Calculated properties

| Crystal | Symmetry | System | lab value | Theory | Remark | Formation energy [eV per atom] |
|---|---|---|---|---|---|---|
| Pb2SiC | Cm | - | - | PET-OMAD-S (machine-learned potential) | - | 0.63 |
| InGa7Se8 | P3m1 | - | - | r²SCAN+rVV10 | doubtful: it includes the strain energy of another functional's geometry | -0.66 |
| hexagonal Mn₆IrPd | P6̄m2, hexagonal | - | - | r2SCAN meta-GGA | doubtful: it includes the strain energy of another functional's geometry | 0.29 |
| hexagonal WSi₂ | P6/mmm, hexagonal | - | WSi2 (I4/mmm): formation enthalpy -22.2 kcal/mol (298 K, listed as formation energy) | LAK | doubtful: it includes the strain energy of another functional's geometry | 0.52 |
| trigonal Mo₇Rh₃ | P3m1, trigonal | - | - | PET-OMat-S (machine-learned potential) | - | 0.14 |
| rhombohedral InBAsSb | R3m, rhombohedral | - | - | PET-OMat-S (machine-learned potential) | doubtful: it includes the strain energy of another functional's geometry | 0.17 |
| tetragonal BaSnTi₂O₆ | I4mm, tetragonal | - | - | DFT (PBE) | - | -2.71 |
| orthorhombic ordered Zr₀.₅Ti₀.₅NbSi₂ | Pmm2, orthorhombic | - | - | r2SCAN meta-GGA | - | -0.45 |
| GaAlNAs | Cm | Cm order with 50% unlike pairs | - | DFT (PBE) | doubtful: it includes the strain energy of another functional's geometry | -0.43 |
| hexagonal NaCl | P6₃/mmc, hexagonal | starting from the wurtzite structure | NaCl (phase not stated): formation enthalpy -411 kJ/mol (standard enthalpy) | PBE+D2 | - | -1.93 |
| orthorhombic SrMn₂Sn₂ | Cmcm, orthorhombic | - | - | DFT (PBE) | - | 0.02 |
| SbTaH8 | Pmmm | - | - | DFT-LDA | doubtful: it includes the strain energy of another functional's geometry | 0.14 |
| FeSi-type RuSi | P213 | - | RuSi (phase not stated): formation enthalpy -15.9 kcal/mol (298 K) | DFT (PBE) | - | -0.63 |
| trigonal HfZrSnTe₆ | P3m1, trigonal | - | - | rev-vdW-DF2 | doubtful: it includes the strain energy of another functional's geometry | -0.60 |
| tetragonal Mo₈N₅ | P4̄m2, tetragonal | - | - | DFT-LDA | doubtful: it includes the strain energy of another functional's geometry | -0.58 |
| NiAs-type MgSe | P63/mmc | - | MgSe (phase not stated): formation enthalpy -272.9 kJ/mol | PET-OMat-S (machine-learned potential) | - | -1.22 |
| InGa3P2As2 | Amm2 | - | - | DFT-LDA | - | -0.30 |
| rhombohedral ordered In₀.₂Ga₀.₈P₀.₂Sb₀.₈ | R3m, rhombohedral | - | - | DFT (PBEsol) | - | -0.09 |
| trigonal ZnMnTe₂ | P3̄m1, trigonal | - | - | WC | not the ground state; doubtful: it includes the strain energy of another functional's geometry | -0.04 |
| tetragonal Li₂LuInO₄ | I4̄m2, tetragonal | - | - | SevenNet-l3i5 (machine-learned potential) | - | -2.37 |
| Pt3Ag5 | Pm | - | - | DFT (PBE) | - | 0.02 |
| gamma-Nb4N3 | I4/mmm | - | - | SevenNet-0 (machine-learned potential) | - | -0.94 |
| Zr3TaTe8 | P2/m | - | - | SCAN | doubtful: it includes the strain energy of another functional's geometry | -0.79 |
| monoclinic ordered Al₀.₅Ga₁.₅O₃ | Cm, monoclinic | - | - | DFT (PBEsol) | - | -2.26 |